Computed values

* Ga5As4P [Imm2]: MACE-MPA-0 (machine-learned potential) formation energy from the elements -0.4 eV/atom
* Sn3Sb2 [P-3m1]: r2SCAN mass density 6.486 g/cc, mean NN distance 3.133 Å, cell parameter a 5.302 Å, unit-cell parameter c 6.308 Å, mean radius of the first coordination shell around the tin site 3.224 Å
* Ti3W2V [P4/mmm, tetragonal]: LDA (remark: not the ground state; doubtful) average volume per atom 15 A^3/atom
* CuAuTe2 [P3m1, trigonal]: PBEsol formation energy from the elements 0.1 eV/atom
* NbNi2In [Fm-3m, cubic]: r2SCAN density of states within about 0.2 eV of the Fermi energy 0.600 states/eV per atom, average Fermi velocity 3.494 10⁵ m/s, direction-averaged ω_p 3.798 eV, direction-averaged ρλ 13.47 10⁻¹⁶ Ω m²
* AlBN2 [Cm, monoclinic], at 4.5 GPa: r2SCAN+rVV10 cell parameter a 5.573 Å, cell parameter along the b axis 2.698 Å, unit-cell parameter c 4.790 Å, mass density 3.121 g/cc, mean NN distance 1.577 Å, minimum distance from N to its nearest neighbors 1.490 Å
* LaAl2Ge2 [P-3m1, trigonal]: r2SCAN density of states within about 0.2 eV of the Fermi energy 0.354 states/eV per atom
* ScAlN2 [C2/m]: mBEEF average volume per atom 10 A^3/atom
* Zn3In [R-3m, rhombohedral]: r2SCAN basal-plane ρλ 6.907 10⁻¹⁶ Ω m², ρ_0λ along c 9.989 10⁻¹⁶ Ω m²
* AgAlGeS4 [I-4]: r2SCAN formation energy from the elements -0.7 eV/atom
* α-magnesium dichloride: rVV10 (remark: without LO-TO splitting) ω_max(Γ) 334 cm⁻¹
* La2PdZnAs2O2 [P-4m2, tetragonal], +1.6% strain along the [100] axis, no transverse cell relaxation: r2SCAN mean NN distance 2.460 Å, minimum distance from As to its nearest neighbors 2.535 Å, longest As bond length in the first coordination shell 2.553 Å
* In2Ga2SSe3 [Pm, monoclinic]: PET-OMat-S+D3(BJ) (machine-learned potential) bulk modulus 30 GPa
* TlInS [Cmcm, orthorhombic]: optB88-vdW density of states within about 0.2 eV of the Fermi energy 0.151 states/eV per atom
* Au2CuAl [P4/mmm, tetragonal], keeping the Pt2CuAl lattice: HSEsol calculated electronic band gap 0.0 eV
* InSnSb [P3m1, trigonal], -0.75% [0001] uniaxial strain: WC calculated electronic band gap 0.0 eV
* ZrTaC [C2/m, monoclinic]: LDA (remark: doubtful: it includes the strain energy of another functional's geometry) formation energy from the elements -0.6 eV/atom
* IrRuO4 [P-42_1m, tetragonal], m/n superlattice, m = 2, n = 2: PBEsol average volume per atom 10 A^3/atom
* NaLi2BrI2 [I4/mmm, tetragonal]: r2SCAN frequency of the highest optical mode at Γ in the computed cell 179.9 cm⁻¹
* MgZnGa [F-43m, cubic]: PBEsol frequency of the lowest Γ-point optical mode (negative values denote imaginary frequencies) 154.5 cm⁻¹, λ_e-ph 0.370, electron mean free path (EMFP) at room temperature 15.21 nm
* ZnZrNi2 [P4/mmm, tetragonal]: HSE06 second-order elastic constant C13 114.8 GPa, second-order elastic constant C33 204.3 GPa, second-order elastic constant C44 35.07 GPa, Poisson's ratio (Voigt–Reuss–Hill average) 0.367
* Ba2LaRuO6 [P-1, triclinic], (100) in-plane biaxial strain of +1%, no out-of-plane cell relaxation: vdW-DF-C09 (remark: not the ground state) magnetic moment per atom 0.3 Bohr magnetons per atom
* RbIn2ClBr2 [I4/mmm, tetragonal]: PBEsol formation energy from the elements -1.1 eV/atom
* Li2BaI4 [C2/m, monoclinic]: HSE06 frequency of the lowest Γ-point optical mode (negative values denote imaginary frequencies) 23.55 cm⁻¹
* Cd3Sn2S3Se2 [R3m], at 2 GPa: N12 average volume per atom 22 A^3/atom
* ZrSn2Se6 [R-3, rhombohedral]: LDA average volume per atom 25 A^3/atom
* Pb2Zn2SeSTe2 [Pm, monoclinic]: HSE06 average volume per atom 29 A^3/atom
* ZnIn4As4S [R3m, rhombohedral], keeping the ZnIn4P4S lattice: TASK calculated electronic band gap 1.1 eV
* Na2AgAuF8 [Fmmm, orthorhombic]: HSE03 calculated electronic band gap 2.7 eV
* CsRbLi2Te2 [P4mm, tetragonal], keeping the CsRbLi2Se2 lattice: r2SCAN+D3(BJ)-ATM (remark: without LO-TO splitting) ω_max(Γ) 382 cm⁻¹
* strontium metasilicate (SrSiO3) [Pm-3m, cubic]: PBEsol frequency of the lowest Γ-point optical mode (negative values denote imaginary frequencies) 243.5 cm⁻¹
* Nb5V2 [R-3m]: r2SCAN electron-phonon resistivity at 300 K 41 uOhm cm